DFT results

Within r2SCAN with HSE06 band edges, La on Ba's site in Ruddlesden-Popper Ba2ZrO4 (space group I4/mmm) (in the growth that favours it most) (remark: further charges may be stable) is found to have an E_form (EF at midgap) of -1.28 eV.
Co at the Hg position (CoHg) in cinnabar-type mercury(II) selenide (in the growth that favours it most) was studied in r2SCAN+rVV10 with HSE06 band edges (remark: further charges may be stable), where its E_form (EF at midgap) equals 0.55 eV.
Within r2SCAN with HSE06 band edges, Sb at the Ge position (SbGe) in Cd₂SnGeP₄ (space group No. 82) (in the growth that favours it most) is found to have an E_form (EF at midgap) of 0.92 eV.
F at the O position (FO) in ZnPt₃O₆ (space group No. 65) (site 4j at 0 0.15 0.5, in equilibrium with the phases into which the crystal would decompose) was studied in r2SCAN with HSE06 band edges (remark: further charges may be stable), where its E_form (EF at midgap) equals 1.82 eV.
A Mg interstitial defect (Mgᵢ) in diamond (carbon) (in the growth that favours it most) was studied in r2SCAN with HSE06 band edges (remark: further charges may be stable), where its E_form (EF at midgap) equals 17.66 eV.
Within r2SCAN+rVV10 with HSE06 band edges, N on Se's site in CdZn3Se4 (space group P-4m2) (site 2g at 0 0.5 0.62, in the growth that favours it most) is found to have an E_form (EF at midgap) of 1.99 eV.
Within r2SCAN with HSE06 band edges, Ta at the U position (TaU) in uranyl dichloride (UO₂Cl₂) (space group No. 62) (in equilibrium with the phases into which the crystal would decompose) (remark: further charges may be stable) is found to have an E_form (EF at midgap) of 3.51 eV.
A H interstitial defect (Hᵢ) in antifluorite magnesium methanide (in the growth that favours it most) was studied in r2SCAN with HSE06 band edges (remark: further charges may be stable), where its E_form (EF at midgap) equals 0.70 eV.
Within r2SCAN with HSE06 band edges, Er on Ga's site in ZnInGaO4 (space group R3m) (in the growth that favours it most) is found to have an E_form (EF at midgap) of 1.05 eV.
Interstitial H in SrZnPF (space group P4/nmm) (in the growth that favours it most) was studied in r2SCAN with HSE06 band edges, where its E_form (EF at midgap) equals 1.55 eV.
Within r2SCAN with HSE06 band edges, an Al-on-N antisite (AlN) in rocksalt aluminium nitride (in the growth that favours it most) (remark: further charges may be stable) is found to have an E_form (EF at midgap) of 13.08 eV.
As at the P position (AsP) in iridium diphosphide (IrP₂) (space group No. 14) (site 4e at 0.34 0.62 0.13, in the growth that favours it most) was studied in r2SCAN with HSE06 band edges, where its E_form (EF at midgap) equals 0.14 eV.
Interstitial H in Cu2CdGeTe4 (space group I-42m) (in the growth that favours it most) was studied in r2SCAN+rVV10 with HSE06 band edges, where its E_form (EF at midgap) equals 1.74 eV.
As at the Sb position (AsSb) in Ti₂FePtSb₂ (space group No. 122) (in the growth that favours it most) was studied in r2SCAN with HSE06 band edges, where its E_form (EF at midgap) equals 0.48 eV.
Within r2SCAN with HSE06 band edges, O vacancy in rutile TiO2 (space group P42/mnm) (in the growth that favours it most) (remark: further charges may be stable) is found to have an E_form (EF at midgap) of -1.05 eV.
Within r2SCAN with HSE06 band edges, La on Ca's site in Sr2CaBN3 (space group P4/mmm) (in the growth that favours it most) is found to have an E_form (EF at midgap) of -0.33 eV.
Within r2SCAN with HSE06 band edges, C at the P position (CP) in BeSnAsP (space group No. 24) (in the growth that favours it most) is found to have an E_form (EF at midgap) of 2.18 eV.
Within r2SCAN with HSE06 band edges, F at the O position (FO) in dilithium peroxide (Li₂O₂) (space group No. 189) (site 4h at 1/3 2/3 0.19, in equilibrium with the phases into which the crystal would decompose) (remark: further charges may be stable) is found to have an E_form (EF at midgap) of 0.09 eV.
A Zn-site vacancy (VZn) in Zn₅TeSe₄ (space group No. 119) (site 4e at 0 0 0.19, in the growth that favours it most) was studied in r2SCAN with HSE06 band edges (remark: further charges may be stable), where its E_form (EF at midgap) equals 0.91 eV.
Within r2SCAN with HSE06 band edges, Eu at the Zn position (EuZn) in zinc gallium sulfide (ZnGa₂S₄) (space group No. 111) (in the growth that favours it most) is found to have an E_form (EF at midgap) of 2.01 eV.
A Li interstitial defect (Liᵢ) in Na₂PtH₆ (space group No. 225) (in equilibrium with the phases into which the crystal would decompose) was studied in r2SCAN with HSE06 band edges, where its E_form (EF at midgap) equals -0.92 eV.
Within r2SCAN with HSE06 band edges, Hf at the La position (HfLa) in tetragonal lanthanum oxide fluoride (in the growth that favours it most) is found to have an E_form (EF at midgap) of 0.07 eV.
Within r2SCAN with HSE06 band edges, Er on Ag's site in Ag3AuSeS (space group I213) (site 12b at 0.86 0 0.25, in the growth that favours it most) (remark: further charges may be stable) is found to have an E_form (EF at midgap) of 1.51 eV.
O at the P position (OP) in BaP₃ (space group No. 12) (site 8j at 0.08 0.27 0.71, in the growth that favours it most) was studied in r2SCAN+rVV10 with HSE06 band edges (remark: further charges may be stable), where its E_form (EF at midgap) equals 2.38 eV.